Calculated properties

Li₃N(101̄0) surface in P6/mmm, no. 191, film 9.4 angstroms in thickness; PET-OMat-S (machine-learned potential); E_surf: 0.50 J/m2